First-principles data

transition-state theory on r²SCAN+rVV10 (no better than guessing on published processes) gives the initial uptake of bis(tert-butylimido)bis(dimethylamido)molybdenum after the inhibitor butanal (100 Pa; a full layer wherever it stays) on bare Mo(110) vs. a-SiO2 (4.1 OH/nm²) (P_prec = 10 Pa) (remark: this method missed its lab check on sticking probabilities; first steps on ideal surfaces, not a film's selectivity; one patch of a glass that a learned potential made; the slab has a lower form; this approach missed its lab check on selectivity; uptake on Mo(110) may be too low; uptake on SiO2 may be too high) a log10 of the uptake rate on Mo(110) over that on SiO2 (150 °C) of -66.7, a log10 of the uptake rate on Mo(110) over that on SiO2 (250 °C) of -56.1 and a log10 of the uptake rate on Mo(110) over that on SiO2 (350 °C) of -48.9.